Computed values

Within DFT (PBE), a boron-for-carbon substitution (next to 4 Mo and 2 W) in tungsten molybdenum carbide WMoC2 in No. 25 (with 25% boron) is found to have a mean density of states in a window of roughly ±0.4 eV centred on EF of 0.364 states/eV per atom.
Within r2SCAN meta-GGA, an aluminum-for-gallium substitution in A15 Mo3Ga in No. 223 (on 1 of 8 sublattice sites) is found to have a mean density of states in a window of roughly ±0.4 eV centred on EF of 0.421 states/eV per atom.